DFT results

Experiment gives ZnSiAs2 (I-42d) a refractive index of 3.19 (chalcopyrite, at 10600 nm). chalcopyrite ZnSiAs2 (space group I-42d) (on the r2SCAN structure) was studied in r2SCAN with independent particles and G0W0's gap (remark: at long wavelengths), where its refractive index equals 3.17 and its birefringence equals 0.0193.
As measured, C (Fd-3m) has a refractive index of 2.4195 (diamond, at 589 nm). As measured, C (graphite, P63/mmc) has a size of the birefringence of 0.5 (single crystal). cubic diamond (C) was studied in HSE06+D3 (remark: of the electrons alone, at long wavelengths), where its refractive index equals 2.36 and its birefringence equals 0.000.
In experiments on MoO4Sr (I41/a), the refractive index is 1.94 (scheelite, single crystal). Within hybrid DFT (HSE06), scheelite-type MoO4Sr (remark: of the electrons alone, at long wavelengths) is found to have a refractive index of 1.81 and a birefringence of 0.00132.
hexagonal perovskite Ba3MgO9Sb2 was studied in r2SCAN0 (remark: of the electrons alone, at long wavelengths), where its refractive index equals 1.85 and its birefringence equals 0.0246.
CaTe2O5 (space group P21/c) was studied in BLYP (remark: of the electrons alone, at long wavelengths), where its refractive index equals 1.85 and its birefringence equals 0.198.
In experiments on KMgF3 (Pm-3m), the refractive index is 1.392 (at 589 nm). perovskite KMgF3 (space group Pm-3m) was studied in RPBE (remark: of the electrons alone, at long wavelengths), where its refractive index equals 1.42 and its birefringence equals 0.000.
In experiments on CdSnP2 (I-42d), the refractive index is 3.1 (chalcopyrite, at 1600 nm). chalcopyrite CdSnP2 (space group I-42d) (on the r2SCAN+rVV10 structure) was studied in r2SCAN+rVV10 with independent particles and HSE06's gap (remark: at long wavelengths), where its refractive index equals 3.16 and its birefringence equals 0.0171.
Ba3ZnSb2O9 (space group P63/mmc) was studied in PBE0 (remark: of the electrons alone, at long wavelengths), where its refractive index equals 1.93 and its birefringence equals 0.0315.
Within HSEsol, Ba3MgTa2O9 (space group P-3m1) (remark: of the electrons alone, at long wavelengths) is found to have a refractive index of 2.03 and a birefringence of 0.0201.
Measurements on CaMgSi2O6 (C2/c) find a refractive index of 1.67 (diopside, at 589 nm, anisotropic crystal) and a size of the birefringence of 0.031 (diopside, at 589 nm). Within DFT (r2SCAN), diopside (CaMgSi2O6) (space group C2/c) (remark: of the electrons alone, at long wavelengths) is found to have a refractive index of 1.68 and a birefringence of 0.0371.
the strontium yttrium tantalum oxide Sr2YTaO6 (space group P21/c) was studied in DFT-PBEsol (remark: of the electrons alone, at long wavelengths), where its refractive index equals 2.10 and its birefringence equals 0.0121.
h-InO3Y was studied in revPBE+D3 (remark: of the electrons alone, at long wavelengths), where its refractive index equals 2.10 and its birefringence equals 0.0437.
In the lab, LiMnO4P (Pnma) shows a refractive index of 1.663 (at 589 nm, least principal value) and a size of the birefringence of 0.01 (lithiophilite, single crystal, at 589 nm). olivine LiMnO4P (on the r2SCAN+D4 structure) was studied in hybrid DFT (HSE06) (remark: on the structure from r²SCAN+D4, of the electrons alone, at long wavelengths), where its refractive index equals 1.68 and its birefringence equals 0.0150.
Within DFT (r2SCAN), the lanthanum titanium oxide La2Ti2O7 (space group P21) (remark: of the electrons alone, at long wavelengths) is found to have a refractive index of 2.27 and a birefringence of 0.110.
As measured, AsGa (F-43m) has a refractive index of 3.4 (at 1360 nm). Within PBE0, ZB AsGa (remark: of the electrons alone, at long wavelengths) is found to have a refractive index of 3.27 and a birefringence of 0.000.
In experiments on AlN (P63mc), the refractive index is 2.15 (at 413.3 nm). 2H-AlN (on the r2SCAN structure) was studied in r2SCAN with independent particles and G0W0's gap, at long wavelengths, where its refractive index equals 1.94 and its birefringence equals 0.0334.